Within PBEsol, the trigonal Ag3 Cs7 (10-15) surface (P-3m1) is found to have a surface energy of 0.14 J/m².
orthorhombic O3 Pd1 Sr2 (Immm) was studied in HSE06, where its calculated least direct gap equals 2.31 eV and its calculated band gap with spin-orbit coupling equals 2.04 eV.
BeB2S4 (Pc) was studied in HSE06, where its calculated band gap equals 3.75 eV.
Within r2SCAN, the tetragonal Au1 Cu2 Se4 V1 (212) surface (P-42c) (remark: may be polar) is found to have a surface energy of 0.53 J/m².